Crystal & Space group & Functional & Result \\
\hline
orthorhombic Cd2SiO4 & #62 & HSE06 & theoretical minimum vertical gap between the valence and conduction bands 3.42 eV; theoretical band gap with SOC 3.42 eV \\
rhombohedral Ag8Na3Rb & #160 & r2SCAN & bulk modulus 48 GPa \\